Calculated properties

- FrOsF6 [R-3m], +2% biaxial strain in the (10-10) plane, other dimensions held: r²SCAN largest local magnetic moment (spin contribution) 1.677 Bohr magnetons, energy relative to the unstrained structure 1.558 meV atom⁻¹, avg. in-plane stress (+ = tension) 0.603 GPa
- trigonal Zr2S [#164]: r²SCAN calculated band gap Eg 0.00 eV
- AcCuF6 [C2/m], at 10 GPa: PBEsol magnetic moment per atom 0.00 μ_B/atom
- SrCu2O2 [I41/amd], -2% uniaxial strain along [001]: r²SCAN V/N 14.6 Å^3/atom